| formula | symmetry | system | theory | remark | result |
|---|---|---|---|---|---|
| 3C-carborundum | - | sodium-for-silicon substitution, neutral defect with 3 unpaired electrons | PBEsol (partly with r2SCAN force constants) + T-matrix | not checked against measurements; leaves out scattering by the defect's spin or reorientation; the change in the bonds probably reaches beyond the atoms calculated; from a small supercell, whose images affect the defect strongly | lowest resonant phonon-scattering frequency, sharp or broad, from the scattering phase shifts 5.1 THz |
| reactant complex of the gas-phase reaction Ru(C2H5)Cp(CO)2 + Si(O)(OSiH3)2 → Ru(OSi(OSiH3)2(CH2CH3))Cp(CO)2 | - | singlet; second reactant: a molecular model of a silanone, which is an Si=O; surface modeled: silica | PBE0-D3(BJ)//ωB97X-D3(BJ) | not checked against measurements | ΔH(298 K) relative to separated reactants -53.9 kJ mol⁻¹ |
| rock-salt magnesium monoxide | - | defect pair of a lithium-for-magnesium substitution and a vacant magnesium site, q = 0, S = 1/2, approximately C_2v symmetry | DFT-HSE06 | - | total spin-up minus spin-down population of the Li atoms 0.01 electrons; total spin-up minus spin-down population of the Mg atoms -0.01 electrons; total spin-up minus spin-down population of the O atoms 1.00 electrons |
| Hf2Si2O5N2 (amorphous) | - | reaction Si-N + HBr → Si-Br + H-N of one molecule with one Si-N bond, for one 1.78 Å bond between the attacked Si (bound to 2 O, 2 N) and the leaving N (bound to 1 Si, 3 Hf, at 98°, 112° and 136° to the bond), selected for a low-energy transition state | rev-vdW-DF2 on r2SCAN+rVV10 geometries | the same calculation in r2SCAN+rVV10 missed its lab check on reaction energies; a learned potential made the glass; other bonds change too; the search is unsure in glasses with a metal | ΔEr with respect to the isolated gas molecule and the empty glass host (exothermic if < 0) 0.48 eV |
| α-cristobalite SiO2(101) with 4.9 single silanols per nm² | - | reaction O-SiHCl2* + OH → O-SiHCl(OH)* + Cl (ligand's substitution by a radical; following O-H* + SiHCl3 → O-SiHCl2* + HCl; the grafted Si is bonded to one O of the surface), 1.63 nm² cell | r2SCAN+rVV10 | - | zero-point correction to ΔE_rxn, from the separated reactants to the separated products 0.13 eV |
| amorphous multicomponent oxide with In, Ga and Zn cations in a mole ratio of 1:4:1 | - | O atom (bonded to 2 In and 2 Ga; 3.69 Å from the defect) at interstitial H (charge -1; as a hydroxyl; nearest metals Ga at 2.2 Å, Ga at 2.7 Å, Ga at 2.7 Å, Ga at 2.8 Å and In at 3.0 Å) | DFT-r2SCAN | such values missed their lab check; a learned potential made the glass; metals trap two of the electrons, and in HSE06 such forms are almost never as stable as charge +1; includes a lasting rearrangement of the glass | C_Q(¹⁷O) 4.30 MHz; electric-field-gradient (EFG) asymmetry η 0.27 |
| rutile TiO2 | P42/mnm | Tc on Ti's site, net spin 3 μB at charge 0 and 2 μB at charge -1 | DFT-r2SCAN | one charge would lose its carrier to a band; depends on the cell's size; the host also self-traps holes; from an extrapolated curve; such barriers missed their lab check, and real ones can be far lower | hole capture barrier from Marcus theory (initial charge state -1) 0.88 eV |
| Si(100)-(2×1), with one NH2 and one H on each dimer, and every NH2 on the same side of the row | - | O atom (bonded to 2 Si of the surface) of reacted N2O (split into N2 (with no bond to the surface) and O (on Si)), coverage 0.85 per nm² | HSE06 ΔSCF on r2SCAN+rVV10 geometries | other products may be lower | EB(O 1s) (adsorbate-free surface E_vac = 0, calibrated to one experimental line) 535.34 eV |
| Pt_Ni substitutional defect in amorphous Ni50Zr50 | - | average over sites | PBEsol on r2SCAN geometries | not checked against measurements; a learned potential made the glass; only 2 sites gave a value | site-substitution energy against elemental bulk Pt and Ni -1.17 eV |
| Pca2_1 Hf0.5Zr0.5O2(111) ferroelectric capacitor with Rh(111) electrodes under short-circuit boundary conditions | - | 6 cation planes thick, ordered alloy, fcc Rh strained to fit the film, abrupt single-domain model, polarization counted from cubic fluorite, with 1/2 O removed and 1/2 F added for each outermost cation at its top interface, polarized away from the top interface | LDA on r2SCAN+rVV10 geometries | not checked against measurements | out-of-plane E-field in the film (negative if depolarizing) 2.6 MV/cm |
| gaseous TaF4(OH) | - | name: tetrafluoro(hydroxo)tantalum | binary-encounter-Bethe (BEB) theory on G0W0 levels//ωB97X-D3(BJ) | not checked against measurements | total cross section for ionization by electron impact at 200 eV 9.40 Å²; total cross section for ionization by electron impact at 500 eV 6.20 Å²; total cross section for ionization by electron impact at 1000 eV 3.94 Å² |
| cubic diamond (carbon) | - | defect pair of substitutional beryllium and substitutional nitrogen, charge +1, spin 1, about C3v symmetry, nucleus: C with 4 C at 1.51 to 1.55 Å, 1.51 Å from the atom with the most spin, mean of 6 alike | r2SCAN on HSE06 geometries | in a test radical the isotropic part was over 25% off the all-electron value | A_iso(¹³C) -0.46 MHz; dipolar ¹³C hyperfine coupling constant T (A∥ = a_iso + 2T) 1.91 MHz |
| LaF3(0001) | - | reaction La* + 3 F* + 2 Hdmae(g) → La vacancy + LaF(dmae)2(g) + 2 HF(g) (dmae = 2-dimethylaminoethoxide) at a top La atom (originally bonded to 9 F), 1.33 nm² cell | ωB97M-V//r2SCAN+rVV10 | r2SCAN+rVV10 missed its lab check on which materials etch | ΔE_rxn per atom removed (overall reaction) 6.72 eV |
| InAlP2 (P-4m2) containing 1.4×10²¹ Be atoms/cm³ in place of 12.5% of the Al atoms | - | ordered alloy phase, periodic dopants in the neutral charge state, undoped r2SCAN lattice vectors, spin-orbit effects omitted | HSE06 on r2SCAN geometries | not checked against measurements | E_VBM − EF 0.316 eV; conduction band minimum relative to the Fermi level 2.527 eV |
| hydroxylated monoclinic HfO2(-111) slab carrying 2.3 terminal OH groups, 2.3 bridging OH groups and 2.3 H2O molecules per square nanometer of surface | - | Hf atom (bonded to 4 N, and to O of the surface) of intact adsorbed Hf(NEtMe)4, adsorbed at a surface density of 0.76 × 10¹⁴ per cm² | HSE06 ΔSCF on r2SCAN+rVV10 geometries | its lab check passed, but had no case like this; its calibration, in a metal, may not carry over; at best metastable, as a reacted form is lower; a bond of the surface opens; less sure for a transition metal in a compound | EB(Hf 4f7/2) (adsorbate-free surface E_vac = 0, calibrated to one experimental line) 20.20 eV |
| homogeneous gas-phase protolytic reaction between In(CH3)F2 and HF producing InF3 and CH4 | - | - | transition-state theory with Eckart tunneling on PBE0-D3(BJ)//ωB97X-D3(BJ) | the same calculation in ωB97M-V missed its lab check on rates | log10 of the bimolecular rate constant in cm³/(molecule·s) at 100 °C (high-pressure limit) -20.8; log10 of the bimolecular rate constant in cm³/(molecule·s) at 200 °C (high-pressure limit) -19.3; log10 of the bimolecular rate constant in cm³/(molecule·s) at 300 °C (high-pressure limit) -18.2; log10 of the bimolecular rate constant in cm³/(molecule·s) at 400 °C (high-pressure limit) -17.4 |
| Ru (elemental ruthenium) | Fm-3m, no. 225 | shear plane (111), shear direction [11-2], constant isotropic confining pressure 8 GPa, all other stresses relaxed, stress and strain zeroed after pressurization | DFT-r2SCAN | past the first instability in r2SCAN | ε⊥ (normal to the slip plane) at shear strain γ = 10.5% 0.4 %; ε⊥ (normal to the slip plane) at shear strain γ = 14% 0.8 %; ε⊥ (normal to the slip plane) at shear strain γ = 17.5% 1.2 %; ε⊥ (normal to the slip plane) at shear strain γ = 21% 1.7 %; ε⊥ (normal to the slip plane) at shear strain γ = 24.5% 2.1 % |
| gallium zinc oxide (amorphous, 2 Ga per 1 Zn) | - | O atom (bonded to 3 Ga; 2.79 Å from the defect) (the lower in coupling of 2 such) at an O vacancy with two H 3.4 and 5.8 Å away (charge +2; as one H on metal and a hydroxyl; the missing O was bonded to 2 Ga and 1 Zn; the metals nearest to the vacant site are Ga at 1.7 Å, Ga at 2.0 Å, Zn at 2.2 Å, Ga at 3.3 Å and Zn at 3.4 Å) | HSE06 on r2SCAN geometries | such values missed their lab check; a learned potential made the glass; includes a lasting rearrangement of the glass | C_Q(¹⁷O) 5.73 MHz |
| CuAl2 (copper dialuminide) | I4/mcm, no. 140 | fluorine atoms inserted at random interstitial positions, 2.9 defects per 100 lattice sites | LDA on PBEsol geometries | - | density of states at the Fermi level 0.33 states/(eV atom) |
| the aqueous oxidation of the Ge-H bond of GeH3-H by H2O2 with F⁻ | - | 3 further explicit waters, etchant at 1 mol/L, its parts already together, one-step oxidation | ωB97M-V/SMD//B3LYP-D4 | this method missed its lab check | E_elec(RC) rel. to isolated reactants -11.8 kJ mol⁻¹; electronic energy change from the isolated reactants to the product complex -387.3 kJ mol⁻¹ |
| single gas-phase pair of neutral Os and Tl atoms | - | lowest-lying state found, measured from the free-atom dissociation limit | scalar-relativistic MP2 | not checked against measurements | interatomic potential at 0.45 Å 8067.4 eV; interatomic potential at 1 Å 353.6 eV; interatomic potential at 1.1 Å 225.8 eV |
| the aqueous cleavage of the Si-O bond of Si(OH)3-OH by water (helped by acetic acid) | - | 3 further explicit waters, etchant at 1 mol/L, associative path | r2SCAN-D4/SMD//B3LYP-D4 | this method missed its lab check | Gibbs free energy of activation ΔG‡ at 25 °C for the greatest climb from the reactants or any previously reached minimum 58.2 kJ mol⁻¹; lg(k/s⁻¹) per bond from Eyring theory at 25 °C and c(etchant) = 1 mol/L 2.6 |
| Mg/β-Mo2N(001) (single adatom, clean surface) | - | - | RPBE | the same calculation in r2SCAN+rVV10 missed its lab check on metal adatoms | ΔE_ads from the free atom (negative = exothermic) -1.151 eV |
| zinc-blende indium monophosphide | - | defect pair of a magnesium-for-indium substitution and antisite phosphorus on the indium sublattice, charge -1, C1 symmetry, local vibrational mode: the 10th highest of 14 found about its light atoms, mostly of atoms other than the defect's P and Mg, in a phonon gap | DFT-r2SCAN | further local modes may be missing | proportion of the vibrational mode's kinetic energy localised on one phosphorus atom 2.23 Å from the defect's phosphorus 0.36; proportion of the vibrational mode's kinetic energy localised on one phosphorus atom 2.26 Å from the defect's phosphorus 0.35; proportion of the vibrational mode's kinetic energy localised on one phosphorus atom 2.28 Å from the defect's phosphorus 0.11 |